compound, space group, method, result, measured
Fe3 Sc2 Si1, "P63/mmc, hexagonal", r²SCAN, maximum local magnetic moment 2.37 Bohr magnetons; magnetisation μ0M 0.00 T; abs((N_↑ − N_↓)/(N_↑ + N_↓)) at EF 0.0 %; magnetic energy difference ΔE = E_other − EFM (lowest-energy other order) -53 meV per magnetic atom, -
Cu1 Lu1 Sr1 Te3, "Cmcm, orthorhombic", r²SCAN, formation energy from the elements -1.36 eV atom⁻¹, -
F4 Fe1 Li1, "P2/c, monoclinic", r²SCAN, net magnetic moment μ 0.00 μB per atom, -
copper hydroxide fluoride, "Cc, monoclinic", r²SCAN, crystal density 4.13 g/cm^3; cohesive energy (E_coh) 3.74 eV atom⁻¹, -
Cs1 Mg1 Nb1 O4, "F-43m, cubic", r²SCAN, crystal density 3.18 g/cm^3, -
Cd1 K1 Na1 Te2, "P-1, triclinic", PBE, mean atomic volume 36.8 Å³/atom, -
Mn1 O4 V1 Zn1, "Imma, orthorhombic", r2SCAN+U, maximum local magnetic moment 4.02 Bohr magnetons; magnetisation μ0M 0.92 T; magnetic energy difference ΔE = E_other − EFM (lowest-energy other order) 6 meV per magnetic atom, -
Ba4 Co1 Nb1 O8, "Cmmm, orthorhombic", r2SCAN+U, formation energy from the elements -2.84 eV atom⁻¹, -
Cr1 Cs2 Mn1 O4, "I-4, tetragonal", PBE, crystal density 4.76 g/cm^3; E_compound − E_competing phases 119 meV/atom; cohesive energy (E_coh) 4.43 eV atom⁻¹, -
γ-silicon nitride, "Fd-3m, cubic", HSE06, calculated band gap 4.76 eV, "band gap 5.05 eV (γ, spinel, direct)"
LuBi, P63/mmc, r²SCAN, mean atomic volume 30.5 Å³/atom, -
Lu1 O2 Rb1, "R-3m, rhombohedral", r2SCAN+rVV10, calculated band gap 3.73 eV, -
Cs4 Ni2 O9 Ti2, "C2, monoclinic", r2SCAN+U, crystal density 5.02 g/cm^3; E_compound − E_competing phases 162 meV/atom, -
MgNiP, P213, r²SCAN, net magnetic moment μ 0.00 μB per atom, -
sodium orthothiosilicate, "P-421c, tetragonal", r2SCANh, calculated band gap 4.05 eV, -
Cl2 H1 Ti1, "C2/m, monoclinic", r2SCAN+U, net magnetic moment μ 0.00 μB per atom, -
K1 S2 Sb1, "R-3m, rhombohedral", r2SCAN+rVV10, net magnetic moment μ 0.00 μB per atom, -
Cu1 Fe5 S8, "C2, monoclinic", r²SCAN, formation energy from the elements -0.49 eV atom⁻¹, -
Ga2 La1 Rh3, "P6/mmm, hexagonal", r²SCAN, net magnetic moment μ 0.00 μB per atom, -
α-chromium(III) oxide, -, PBE, crystal density 5.19 g/cm^3; E_compound − E_competing phases -112 meV/atom; cohesive energy (E_coh) 5.50 eV atom⁻¹, "density 5.21 g/cm³ (corundum), cohesive energy 2680.4 kJ/mol (298.15 K, atomisation enthalpy at 298 K)"
Mn1 O6 Sb1 Sr2, "I4/m, tetragonal", r2SCAN+U, crystal density 5.95 g/cm^3; E_compound − E_competing phases -23 meV/atom, -
F6 Hf1 Pb1, "Cmme, orthorhombic", r2SCAN+rVV10, net magnetic moment μ 0.00 μB per atom, -
C14 HfMn2, "P63/mmc, hexagonal", PBE, maximum local magnetic moment 1.13 Bohr magnetons; magnetisation μ0M 0.32 T; abs((N_↑ − N_↓)/(N_↑ + N_↓)) at EF 40 %; magnetic energy difference ΔE = E_other − EFM (lowest-energy other order) 2 meV per magnetic atom, -
Ac1 Cl6 Lu1, "P42/m, tetragonal", r2SCAN+rVV10, mean atomic volume 30.3 Å³/atom, -